Formula  Space group  Case  Theory  Remark  Result
hexagonal FeGe  P6/mmm  (10-10) surface, 11.3 Å film  DFT (PBEsol)  -  ⟨d_NN⟩ 2.409 Å; film thickness measured between the outermost atomic centers 9.686 Å; minimum nearest-neighbour distance 2.391 Å
rhombohedral antimony telluride  R3̄m, No. 166  two-dimensional structure, 3 ML  PBE+D3(BJ)  -  ⟨d_NN⟩ 3.030 Å; thickness between the outermost atoms 27.41 Å; mean interlayer distance 10.02 Å
(1 0 0) tetragonal Cd₂HgTe₃ surface  I4̄m2, No. 119  9.4 Å thick layer  DFT (PBE)  -  ⟨d_NN⟩ 2.817 Å; film thickness measured between the outermost atomic centers 7.563 Å; minimum nearest-neighbour distance 2.805 Å
(0 1 0) monoclinic Ge₃Si₆C surface  Cm, No. 8  3.8 Å thick layer  DFT (PBEsol)  -  ⟨d_NN⟩ 2.139 Å; film thickness measured between the outermost atomic centers 3.226 Å; minimum nearest-neighbour distance 1.877 Å
(0 0 1) orthorhombic Ta₂NbC₃ surface  Immm, No. 71  18.9 Å thick layer  DFT (PBEsol)  -  ⟨d_NN⟩ 2.187 Å; film thickness measured between the outermost atomic centers 17.34 Å; minimum nearest-neighbour distance 2.086 Å
Fe4Co  R-3m  (0001) surface, 12.3 Å film  DFT (PBE)  -  ⟨d_NN⟩ 2.405 Å; film thickness measured between the outermost atomic centers 11.27 Å; minimum nearest-neighbour distance 2.339 Å
(1 0 0) monoclinic ordered Sc₀.₆Ga₀.₄N surface  C2/m, No. 12  3.5 Å thick layer  DFT (LDA)  -  ⟨d_NN⟩ 2.004 Å; film thickness measured between the outermost atomic centers 2.939 Å; minimum nearest-neighbour distance 1.950 Å
(1 1 0) full-Heusler Co₂MnGa surface  -  4.0 Å thick layer  DFT (PBEsol)  -  ⟨d_NN⟩ 2.376 Å; film thickness measured between the outermost atomic centers 2.424 Å; minimum nearest-neighbour distance 2.353 Å
(1 1 0) tetragonal Co₂PtNiAl₄ surface  P4/mmm, No. 123  9.9 Å thick layer  DFT (PBEsol)  -  ⟨d_NN⟩ 2.447 Å; film thickness measured between the outermost atomic centers 8.316 Å; minimum nearest-neighbour distance 2.360 Å
(112̄0) trigonal InGaNAs surface  P3m1, No. 156  7.5 Å thick layer  DFT (r2SCAN)  -  ⟨d_NN⟩ 2.073 Å; film thickness measured between the outermost atomic centers 6.757 Å; minimum nearest-neighbour distance 1.839 Å
(0 1 0) orthorhombic calcium orthostannate surface  Pbam, No. 55  4.8 Å thick layer  DFT (PBEsol)  -  ⟨d_NN⟩ 2.102 Å; film thickness measured between the outermost atomic centers 3.528 Å; minimum nearest-neighbour distance 2.040 Å
w-BN  P63mc  (11-20) surface, 12.8 Å film  DFT (PBE)  -  ⟨d_NN⟩ 1.527 Å; film thickness measured between the outermost atomic centers 11.41 Å; minimum nearest-neighbour distance 1.418 Å
3R-MoSSe  -  two-dimensional structure, 3 ML  PBE+D3(BJ)  -  ⟨d_NN⟩ 2.446 Å; thickness between the outermost atoms 15.67 Å; mean interlayer distance 6.215 Å
monoclinic HfSn₂Se₆  C2/m, No. 12  two-dimensional structure, layer number N = 1  PBE+D3(BJ)  -  ⟨d_NN⟩ 2.702 Å; thickness between the outermost atoms 3.212 Å; length of lattice vector a 3.796 Å; lattice parameter b 19.82 Å
(0 0 1) monoclinic ordered PdGe₀.₅Si₀.₅ surface  P2₁, No. 4  5.4 Å thick layer  DFT (PBE)  -  ⟨d_NN⟩ 2.416 Å; film thickness measured between the outermost atomic centers 4.020 Å; minimum nearest-neighbour distance 2.364 Å
(1 0 0) orthorhombic TaV surface  Cmmm, No. 65  6.4 Å thick layer  DFT (PBE)  -  ⟨d_NN⟩ 2.614 Å; film thickness measured between the outermost atomic centers 4.698 Å; minimum nearest-neighbour distance 2.559 Å
(0 0 1) fcc cobalt surface  -  15.6 Å thick layer  DFT (PBEsol)  -  ⟨d_NN⟩ 2.424 Å; film thickness measured between the outermost atomic centers 13.73 Å; minimum nearest-neighbour distance 2.400 Å
(1 0 1) tetragonal Sr-122 surface  I4/mmm, No. 139  3.7 Å thick layer  DFT (PBEsol)  -  ⟨d_NN⟩ 2.435 Å; film thickness measured between the outermost atomic centers 3.401 Å; minimum nearest-neighbour distance 2.251 Å
(112̄0) rhombohedral Al₂CS surface  R3̄m, No. 166  9.6 Å thick layer  DFT (PBE)  -  ⟨d_NN⟩ 2.125 Å; film thickness measured between the outermost atomic centers 8.428 Å; minimum nearest-neighbour distance 1.973 Å
tetragonal CuSnO₂  P4mm, No. 99  two-dimensional structure, 2 ML  rev-vdW-DF2  -  ⟨d_NN⟩ 2.021 Å; thickness between the outermost atoms 6.048 Å; mean interlayer distance 4.481 Å
PbSn2O3  P21/m  (010) surface, 7.9 Å film  DFT (PBEsol)  -  ⟨d_NN⟩ 2.162 Å; film thickness measured between the outermost atomic centers 5.836 Å; minimum nearest-neighbour distance 2.120 Å
(112̄0) hexagonal gallium selenide surface  P6₃/mmc, No. 194  3.8 Å thick layer  DFT (PBE)  -  ⟨d_NN⟩ 2.641 Å; film thickness measured between the outermost atomic centers 2.345 Å; minimum nearest-neighbour distance 2.641 Å
FeGa3  P42/mnm  (100) surface, 12.4 Å film  DFT (PBEsol)  doubtful  ⟨d_NN⟩ 2.363 Å; film thickness measured between the outermost atomic centers 10.83 Å; minimum nearest-neighbour distance 2.243 Å
(1 0 0) tetragonal NaMnP surface  P4/nmm, No. 129  7.4 Å thick layer  DFT (PBEsol)  -  ⟨d_NN⟩ 2.472 Å; film thickness measured between the outermost atomic centers 6.025 Å; minimum nearest-neighbour distance 2.224 Å
(0 1 0) monoclinic BaSnS₂ surface  P2₁/c, No. 14  18.0 Å thick layer  DFT (PBEsol)  -  ⟨d_NN⟩ 2.688 Å; film thickness measured between the outermost atomic centers 15.13 Å; minimum nearest-neighbour distance 2.521 Å
(1 0 0) monoclinic InSn₂ surface  P2₁, No. 4  8.9 Å thick layer  DFT (PBE)  -  ⟨d_NN⟩ 3.105 Å; film thickness measured between the outermost atomic centers 8.197 Å; minimum nearest-neighbour distance 3.014 Å
(101̄0) hexagonal close-packed strontium surface  -  10.9 Å thick layer  DFT (PBEsol)  -  ⟨d_NN⟩ 4.125 Å; film thickness measured between the outermost atomic centers 8.398 Å; minimum nearest-neighbour distance 4.110 Å
monoclinic ordered InSe₀.₅S₀.₅  Pm, No. 6  two-dimensional structure, layer number N = 1  r2SCAN+D3(BJ)  -  ⟨d_NN⟩ 2.555 Å; thickness between the outermost atoms 5.421 Å; length of lattice vector a 3.940 Å; lattice parameter b 6.814 Å
Si3H  -  sheet, with Br for the outermost H  DFT (PBEsol)  -  ⟨d_NN⟩ 2.293 Å; thickness between the outermost atoms 11.50 Å; minimum distance d_min from a substitution site to any atom in the rest of the slab 2.234 Å
trigonal VSSe  P3m1, No. 156  two-dimensional structure, 3 ML  PBE+D3(BJ)  -  ⟨d_NN⟩ 2.383 Å; thickness between the outermost atoms 14.69 Å; mean interlayer distance 5.809 Å
alpha-LiAlO2  R-3m  (11-20) surface, 7.1 Å film  DFT (PBE)  -  ⟨d_NN⟩ 1.880 Å; film thickness measured between the outermost atomic centers 5.667 Å; minimum nearest-neighbour distance 1.775 Å
(0 1 0) orthorhombic IrPdGe₂ surface  Pmc2₁, No. 26  18.6 Å thick layer  DFT (r2SCAN)  -  ⟨d_NN⟩ 2.464 Å; film thickness measured between the outermost atomic centers 17.50 Å; minimum nearest-neighbour distance 2.430 Å